rev-vdW-DF2 predicts that Ir(C2H4)2Cp adsorbed on Ir(211) precovered with 7.7 O per nm² (1.82 nm² cell) has an adsorbate net charge from Bader charge analysis of 0.72 e, a change in surface work function after adsorption of -1.60 eV and an upper end of the adsorbate's harmonic vibrational spectrum of 3159 1/cm.
HSE06 hybrid DFT predicts that a Mn substitutional on Zr (Mn_Zr) in ordered Hf₀.₅Zr₀.₅O₂ (space group Cmmm, #65) (remark: a charge may not be stable; the carriers may be the host's own; this method missed its lab check) has a max. stable charge state q of 3 e.
RPBE//rev-vdW-DF2 predicts that the reaction acac* → CH3C(CH)O* + CH3CO* on Al-terminated NiAl(100) (acac: acetylacetonate) (remark: the barrier may be too low, as DFT didn't follow the whole path) has a barrier height from the adsorbed reactant to the transition state of 0.11 eV.
LAK with a full core hole on r2SCAN geometries gives an O atom (neighbours Zn at 1.91 Å (which has 4 O), Zn at 2.04 Å (5 O), In at 2.11 Å (5 O), In at 2.24 Å (6 O)) in amorphous In-Ga-Zn-O (In:Ga:Zn = 3:1:1) (defect-free, quenched sample 8, 1 eV broadening, energy scale calibrated to ZnO's measured peak) (remark: such values missed their lab check; a learned potential made the glass) an O K-edge onset energy (σ = 0.25 Mb) of 531.99 eV, a centre of gravity of the oxygen K-edge X-ray absorption spectrum over 528–548 eV of 538.58 eV, an energy of the 1st of 2 peaks in the oxygen K-edge X-ray absorption spectrum of 533.8 eV and a position of the 2nd of 2 oxygen K-edge absorption peaks of 540.6 eV.
r2SCAN+rVV10 gives the etch step *In + *OH + HF(g) + HF(g) → *In-F + HF(g) + H2O(g) (HF turning OH into H2O, with a second HF as the proton's relay) on hydroxylated bixbyite In₂O₃(111) with 3.4 bridging OH per nm² (1.78 nm² cell) an E_coads(with ZPE) − E_coads(without ZPE) for both molecules before reaction of 0.15 eV and a ZPE correction to the reaction energy (separated reactants → separated products) of 0.02 eV.
RPBE//r2SCAN+rVV10 predicts that the ligand transfer F* + SiCl(CH3)3 → Cl* + SiF(CH3)3, which hands Cl to a top Al atom (originally bonded to 6 F) on α-AlF₃(011̄2), six-coordinated site (1.92 nm² cell) (remark: not checked against measurements) has an adsorption energy before reaction (negative if bound) of -0.04 eV, a ΔE from separated reactants to adsorbed products, prior to desorption of 0.75 eV and an overall reaction energy for the lowest-energy surface structure found, separated reactants to separated products of 0.07 eV.
HSE06 hybrid DFT predicts that In on Hf's site near the interface of amorphous HfO2 on amorphous InGaZn4O7 (1.1 Å into the amorphous HfO2 from interface 2, at a site bonded to 6 O, Fermi level at the VBM of amorphous InGaZn4O7, against tetragonal In and hcp Hf) (remark: one site in one model; a hybrid's energy for a metal is a doubtful reference; not checked against measurements) has a formation energy, charge state +1 of 6.02 eV and a formation energy, charge state 0 of 7.71 eV.
r2SCAN molecular dynamics predicts that the recoil ejection of F from the surface of Si(111), with one Cl on each top Si atom, then modified (Cl replaced by F: 0.9 per nm²) (kick along the outward normal to the F atom, which has 1 F-Si bond to the surface and lies 0.46 Å below the highest atom, 1.15 nm² cell at 0 K) (remark: this method missed its lab check on differences between elements' cohesive energies) has a threshold recoil energy E_th of 6.61 eV and a ratio of the threshold recoil energy T_th to the fixed-atom removal energy E_rem of 1.15.
r2SCAN+rVV10//rev-vdW-DF2 predicts that CH₂CC adsorbed on the Hf/N-terminated HfN(100) surface (remark: the same calculation in rev-vdW-DF2 missed its lab check) has a formation energy ΔE_f with respect to gaseous CH₄ and H₂ of 3.93 eV.
transition-state theory on rev-vdW-DF2//r2SCAN+rVV10 predicts that the reaction SnH3* + H* → SnH2* + H2(g) (elimination from an adsorbed fragment; the group's H leaves with the other site's H) at the two atoms of one dimer (Ge-SnH3 and Ge-H) on H-terminated Ge(001)-(2×1) except at the reaction site (2.56 nm² cell) (remark: not checked against measurements) has a log10 k (k in s⁻¹) at 300 °C of 2.5, a log10 k (k in s⁻¹) at 400 °C of 4.2 and a log10 k (k in s⁻¹) at 500 °C of 5.4.
r2SCAN meta-GGA gives an In atom (bonded to 5 O; 3.90 Å from the defect) at interstitial H (charge -1; as H on metal; nearest metals Zn at 1.7 Å, In at 2.0 Å, Zn at 2.5 Å, In at 3.1 Å and In at 3.3 Å) in amorphous InZnO_x (In/Zn = 2/1) (remark: not checked against measurements; a learned potential made the glass; usually not the lowest form at this charge; includes a lasting rearrangement of the glass; without the cell's charged background, about 0.2 eV higher per unit of positive charge; with the core hole its sign may differ) an In 1s XPS binding energy shift (initial-state approximation) referenced to the mean of all In sites in the defect-free film of -0.47 eV and an initial-state In 1s core-level binding energy shift relative to the same atom in the defect-free structure of 0.10 eV.
HSE06 hybrid DFT predicts that a defect pair of an Al substitutional on Si and a B substitutional on Si (Al_Si–B_Si) in zinc blende silicon carbide (3C polytype, charge -1, spin 1/2, about Cs symmetry, nucleus: Si with 4 C at 1.88 to 1.90 Å, 1.89 Å from the atom with the most spin, mean of 2 alike) (remark: the isotropic part lacks core polarization) has a smallest-magnitude principal value of the ²⁹Si hyperfine tensor of 20.2 MHz, a middle principal silicon-29 HFC value by magnitude of 21.7 MHz and a ²⁹Si HF tensor principal value A_ii (largest in magnitude) of 23.1 MHz.